MgNiIn in Pnma, no. 62 by r²SCAN -> imaginary part of the interband dielectric function at 0.5 eV 68, imaginary part of the interband dielectric function at 0.75 eV 44, imaginary part of the interband dielectric function at 1 eV 32, imaginary part of the interband dielectric function at 1.25 eV 25, imaginary part of the interband dielectric function at 1.5 eV 24, imaginary part of the interband dielectric function at 2 eV 13
Ni5In3Ge2 in Cmcm, no. 63 by r²SCAN -> imaginary part of the interband dielectric function at 0.5 eV 44, imaginary part of the interband dielectric function at 0.75 eV 39, imaginary part of the interband dielectric function at 1 eV 31, imaginary part of the interband dielectric function at 1.25 eV 21, imaginary part of the interband dielectric function at 1.5 eV 18, imaginary part of the interband dielectric function at 2 eV 15
CaYRu4 in F-43m, no. 216 by r²SCAN -> imaginary part of the interband dielectric function at 0.5 eV 50, imaginary part of the interband dielectric function at 0.75 eV 52, imaginary part of the interband dielectric function at 1 eV 54, imaginary part of the interband dielectric function at 1.25 eV 57, imaginary part of the interband dielectric function at 1.5 eV 53, imaginary part of the interband dielectric function at 2 eV 28
indium bismuthide in Fm-3m, no. 225 by r2SCAN+rVV10 -> imaginary part of the interband dielectric function at 3 eV 5.9, imaginary part of the interband dielectric function at 5 eV 3.2
Ba2Pt4AuIn3 in P-4m2, no. 115 by r²SCAN -> imaginary part of the interband dielectric function at 3 eV 8.9, imaginary part of the interband dielectric function at 5 eV 5.0
TaNbMoRh in P4mm, no. 99 by r²SCAN -> imaginary part of the interband dielectric function at 0.5 eV 60, imaginary part of the interband dielectric function at 0.75 eV 47, imaginary part of the interband dielectric function at 1 eV 41, imaginary part of the interband dielectric function at 1.25 eV 39, imaginary part of the interband dielectric function at 1.5 eV 38, imaginary part of the interband dielectric function at 2 eV 43
HfNi5P2 in Immm by r²SCAN -> imaginary part of the interband dielectric function at 3 eV 11, imaginary part of the interband dielectric function at 5 eV 7.3
BaAg6As2 in P4/mmm by r²SCAN -> imaginary part of the interband dielectric function at 0.5 eV 14, imaginary part of the interband dielectric function at 0.75 eV 19, imaginary part of the interband dielectric function at 1 eV 21, imaginary part of the interband dielectric function at 1.25 eV 25, imaginary part of the interband dielectric function at 1.5 eV 15, imaginary part of the interband dielectric function at 2 eV 8.3
AgPdO2 in Pmmm, no. 47 by r²SCAN -> imaginary part of the interband dielectric function at 0.5 eV 0.03, imaginary part of the interband dielectric function at 0.75 eV 2.1, imaginary part of the interband dielectric function at 1 eV 6.6, imaginary part of the interband dielectric function at 1.25 eV 8.1, imaginary part of the interband dielectric function at 1.5 eV 7.6, imaginary part of the interband dielectric function at 2 eV 5.0
FeRhPdPt in I-4m2, no. 119 by r²SCAN -> imaginary part of the interband dielectric function at 0.5 eV 55, imaginary part of the interband dielectric function at 0.75 eV 46, imaginary part of the interband dielectric function at 1 eV 47, imaginary part of the interband dielectric function at 1.25 eV 46, imaginary part of the interband dielectric function at 1.5 eV 46, imaginary part of the interband dielectric function at 2 eV 34
AgAu4Zn8 in Pmm2, no. 25 by r²SCAN -> imaginary part of the interband dielectric function at 0.5 eV 134, imaginary part of the interband dielectric function at 0.75 eV 70, imaginary part of the interband dielectric function at 1 eV 41, imaginary part of the interband dielectric function at 1.25 eV 39, imaginary part of the interband dielectric function at 1.5 eV 26, imaginary part of the interband dielectric function at 2 eV 19
LuCuSn in P6_3mc, no. 186 by r²SCAN -> imaginary part of the interband dielectric function at 3 eV 12, imaginary part of the interband dielectric function at 5 eV 8.6